* gaseous SiMeF3⁺, doublet, cation of: trifluoro(methyl)silane: ωB97X-D3(BJ) Hirshfeld charge on Si 0.83 e, Hirshfeld charge of the methyl ligand 0.45 e, per-atom F Hirshfeld charge -0.09 e, unpaired spin population on silicon from Hirshfeld analysis 0.20, Hirshfeld spin population ρ_s(CH₃) 0.66, Hirshfeld atomic spin population of each F 0.05
* amorphous In-Ga-Zn oxide (In:Ga:Zn = 5:1:6), O atom (neighbours Zn at 1.97 Å (which has 5 O), In at 2.04 Å (6 O), In at 2.15 Å (5 O), Zn at 2.41 Å (5 O)), defect-free, quenched sample 4: LAK ΔSCF on r²SCAN geometries (remark: not checked against measurements; a learned potential made the glass) oxygen 1s core-level binding energy minus its mean value in the film without defects -0.04 eV
* two-atom system of uncharged Y and Cs in free space, state: lowest found, energy reference: free atoms: scalar-relativistic MP2 (remark: not checked against measurements) pair potential V(r) at r = 1.4 Å 68.55 eV, pair potential V(r) at r = 1.5 Å 48.54 eV, pair potential V(r) at r = 1.6 Å 34.69 eV, pair potential V(r) at r = 1.8 Å 17.90 eV, pair potential V(r) at r = 2 Å 9.132 eV, pair potential V(r) at r = 2.2 Å 4.633 eV
* Ti-doped Σ5 (310)[001] symmetric tilt grain boundary in fcc Cu, substitutional at Cu site, 2.47 solute atoms/nm²: LAK + Landauer transport (remark: the same calculation in r2SCAN missed its lab check on pure metals' clean boundaries; may not be converged) change in specific resistance relative to the clean grain boundary 0.307 fΩ m², RA product 0.464 fΩ m², electron reflection coefficient R (mean) 34.6 %, Landauer conductance per unit area 0.7465 ×10¹⁵ S/m²
* a-SiO2 surface at a coverage of 4.1 OH/nm², gain peak (mostly the umbrella of CH3 bonded to Si) in the infrared difference spectrum (after less before, reacting groups only, field normal to the surface, 20 cm-1 line width) of the step O-H* + SiMe3Cl → O-SiMe3* + HCl, cell covering 1.5 square nanometres: r²SCAN+rVV10 (remark: such values missed their lab check in r2SCAN+rVV10; one small patch, and a learned potential made the glass; the product may have lower forms) harmonic frequency 1279 1/cm
* rutile TiO2 with 1 Hf for Ti in 8 formula units, (110) film at 0% biaxial strain, space group C2/m: r²SCAN+rVV10 (remark: not checked against measurements; for one orientation of the dopants) fractional contribution of oxygen to the valence band edge 0.98, titanium character of the conduction-band-edge states 0.95
* bare (110)-oriented tungsten surface, surface W atom (bonded to 10 W, and to S of the adsorbate; 0.1 Å above the adsorbate-free surface's top heavy atom; one of 2 alike) beside intact adsorbed EtSH, 0.88 nm⁻² coverage: RPBE ΔSCF on r²SCAN+rVV10 geometries (remark: its lab check passed, but had no case like this; at best metastable, as a reacted form is lower) W 4f7/2 core-level binding energy relative to E_F (calibrated against one experimental peak) 31.20 eV, ΔBE(W 4f7/2) vs. the substrate peak -0.19 eV
* SiGe (F-43m) with a substitutional thallium concentration of 1.5×10²¹ cm⁻³ (6.25% of the germanium sublattice), ordered alloy, neutral dopants in a periodic supercell, undoped r2SCAN lattice parameters, without SOC: r2SCAN meta-GGA (remark: not checked against measurements) doping-induced valence band edge shift (aligned at the host cores) 0.306 eV, fraction of spectral weight preserved at the valence band edge 85 %, Tl contribution to the valence band maximum 9.3 %, CBM energy of the doped crystal relative to the pristine CBM, after alignment at the host cores 0.112 eV, conduction-band-edge spectral weight after doping 96 %, Tl share of the CB edge 3.3 %
* non-crystalline In–Ga–Zn oxide with [In]:[Ga]:[Zn] = 5:1:3, O atom (bonded to 2 In and 2 Zn at 1.95 to 2.19 Å) (the higher in coupling of 2 such), quenched structure 2, no defects: r2SCAN meta-GGA (remark: such values missed their lab check; a learned potential made the glass) ¹⁷O quadrupolar coupling constant C_Q -1.15 MHz, EFG asymmetry parameter η 0.34
* the gas-phase ligand exchange CuCl + AlH(CH3)2 → CuH + Al(CH3)2Cl: transition-state theory with Eckart tunneling on PW6B95-D3(BJ)//ωB97X-D3(BJ) (remark: not checked against measurements; in ωB97M-V at 300 °C it's limited by collisions, so only an upper bound; overstated, as the saddle lies below the reactants; the pair may be trapped as a complex) log10(k_∞/cm³ molecule⁻¹ s⁻¹) at 100 °C -9.4, log10(k_∞/cm³ molecule⁻¹ s⁻¹) at 200 °C -9.4, log10(k_∞/cm³ molecule⁻¹ s⁻¹) at 300 °C -9.3, log10(k_∞/cm³ molecule⁻¹ s⁻¹) at 400 °C -9.3
* gas-phase reaction Al(CH2CHCH2)I2 → Al(CH2CHCH2)I + I: a collision-limit estimate on ωB97M(2)//PBE0-D3(BJ) with Lindemann falloff (remark: not checked against measurements) log10 of the upper limit to the rate constant in s⁻¹ at 300 °C in 100 Pa of N2 -13.9
* hydrogen-occupied oxygen vacancy (one H) in a-In-Ga-Zn-O, metal atomic ratio In:Ga:Zn = 4:2:3, mean across sites, E_F at CBM, reservoirs ½O2 and ½H2: HSE06 hybrid DFT (remark: a learned potential made the glass; not checked against measurements) formation energy at charge +1 3.02 eV
* RuH2Cl2⁻(g) → RuHCl2⁻(g) + H(g): ωB97M-V//ωB97X-D3(BJ) (remark: not checked against measurements) energy change on dissociation at 0 K 2.49 eV
* Hf0.5Zr0.5O2 in the tetragonal P42/nmc phase with 6.25% tin substitution on the cation sublattice, epitaxially strained to the (001) plane of the polar phase at 0% biaxial strain, in its own lowest-energy orientation, single Hf15Zr15Sn2O64 SQS: r²SCAN+rVV10 calculated density 8.206 g cm⁻³, effective infrared-active mode frequency 170 1/cm
* amorphous form of InGaZnO4, O atom (bonded to 2 In and 1 Zn; to 3 In and 1 Zn without the defect; 1.89 Å from the defect) at interstitial H (charge +1; as a hydroxyl; nearest metals Zn at 2.5 Å, Zn at 2.5 Å, In at 2.6 Å, In at 2.8 Å and In at 3.1 Å): r2SCAN meta-GGA (remark: not checked against measurements; a learned potential made the glass; includes a lasting rearrangement of the glass; without the cell's charged background, about 0.2 eV higher per unit of positive charge; with the core hole its sign may differ) initial-state contribution to the O 1s binding energy shift from the average over O atoms in the defect-free film -0.01 eV, ΔE_B(O 1s, initial state) with respect to the same site in the defect-free cell 0.20 eV
* C diffusion from a deeper to a shallower site at Co/Si-terminated CoSi(100), 1.3 C atoms/nm², from the lowest-energy site at a depth of 2.15–4.3 Å to the lowest-energy site within 2.15 Å below the surface: RPBE on rescaled rev-vdW-DF2 geometries (remark: not checked against measurements) overall classical barrier height (ZPE excluded) 0.38 eV
* amorphous In-Ga-Zn oxide (In:Ga:Zn = 3:2:1), O atom (bonded to 1 In, 2 Ga and 1 Zn; 3.78 Å from the defect) at interstitial H (charge -1; as H on metal; nearest metals In at 1.9 Å, In at 1.9 Å, Zn at 2.7 Å, In at 3.2 Å and In at 3.3 Å): r2SCAN meta-GGA (remark: not checked against measurements; a learned potential made the glass; usually not the lowest form at this charge; without the cell's charged background, about 0.2 eV higher per unit of positive charge; with the core hole its sign may differ) initial-state contribution to the O 1s binding energy shift from the average over O atoms in the defect-free film -0.06 eV, ΔE_B(O 1s, initial state) with respect to the same site in the defect-free cell -0.20 eV
* bare TiN(100), reaction WF6 → WF6* (between the inhibitors) at a full inhibitor layer of butanethiol (bound by BuSH → C4H9S* + ½ H2; 5.6 per nm²), less one molecule per cell,, 1.78 nm² cell: r²SCAN+rVV10 (remark: not checked against measurements; the inhibitors move aside, over an unknown barrier; the reference layer relaxed to a lower form; the top may be a constrained point on the way into the layer) apparent barrier (transition state vs. separated reactants) -0.49 eV, activation energy E_a referenced to the adsorbed state 0.13 eV
* GaN(0001) with OH (θ = 3/4) and H2O (θ = 1/4) coadsorbed on separate top-layer Ga atoms, surface O atom (bonded to Ga, and to Si of the adsorbate; 0.1 Å above the adsorbate-free surface's top heavy atom) beside the adsorbed product of the step O-H* + SiMe3(NMe2) → O-SiMe3* + HNMe2, 0.95 nm⁻² coverage: PBEsol ΔSCF on r²SCAN+rVV10 geometries (remark: its lab check passed, but had no case like this; the slab has an unscreened polarization field; the surface is metastable, as it has a lower form; the slab's own field lowers the top's lines by roughly 0.2 eV against the substrate's; the product may have lower forms) O 1s core-electron binding energy (CEBE) from the adsorbate-free substrate's vacuum level on a scale anchored to one measured line 535.33 eV
* LiLuSn intermetallic [P63mc], structure optimized with r2SCAN: r²SCAN + spin-orbit coupling ρ₀λ product along a (constant mean free path approximation) 49.9 ×10⁻¹⁶ Ω m², (ρ₀λ)_c, constant mean free path 63.1 ×10⁻¹⁶ Ω m², ρ×λ figure of merit (constant mean free path, from the isotropic average of the conductivity tensor) 53.6 ×10⁻¹⁶ Ω m²
* δ-AuSn [P63/mmc], (11-20) top surface, current along [0001], single crystal with fully diffuse surfaces: r²SCAN + a Boltzmann size-effect model (remark: not checked against measurements; its bulk resistivity comes from a calculation that missed its lab check) 295 K resistivity of a 5 nm-thick film 29.4 μΩ cm, 295 K resistivity of a 10 nm-thick film 21.5 μΩ cm, 295 K resistivity of a 20 nm-thick film 17.3 μΩ cm
* gas-phase reaction Se(NHMe)2 → SeH(NHMe) + HN=CH2: PBE0-D3(BJ) (remark: not checked against measurements) ΔH(298 K) of reaction 82.0 kJ mol⁻¹, ΔS of reaction at T = 298 K and p = 1 bar 170 J/(mol K)
* gas-phase dissociative ionization e⁻ + PH(iPr) → P(iPr)⁺ (rearranged) + H + 2 e⁻: PBE0-D3(BJ)//ωB97X-D3(BJ) (remark: not checked against measurements) 0 K thermochemical threshold energy 11.01 eV
* the reaction AlH2* → AlH* + H* on Ru(0001): rev-vdW-DF2 breaking Al-H bond distance at the TS 2.44 Å, TS imaginary mode frequency with a frozen slab (absolute value) 443 1/cm, transition-state net Bader charge of the adsorbate 0.86 e, change in forward activation energy on including zero-point energy -0.06 eV